First-principles data

r2SCAN+rVV10 run on K3SbSe4 (R3c), temperature: 30 finished: lattice contribution to the thermal conductivity at 30 K, maximized over direction (Boltzmann equation, r2SCAN functional) = 3.60 W/(m K), directionally averaged lattice thermal conductivity κl at 30 K for a monoisotopic composition (Peierls–Boltzmann equation, r2SCAN) = 3.20 W/(m K), four-phonon contribution to the total scattering rate of heat-carrying phonons at 30 K (BTE, r2SCAN) = 6.3 %, phonon mean free path at which the normalized cumulative κL reaches 0.5 (BTE with r2SCAN, T = 30 K) = 73.6 nm, phononic thermal conductivity κph parallel to the crystallographic a axis at 30 K from the BTE at the r2SCAN level = 2.88 W/(m K), lattice contribution to the thermal conductivity along b at 30 K (Boltzmann transport, r2SCAN meta-GGA) = 2.88 W/(m K)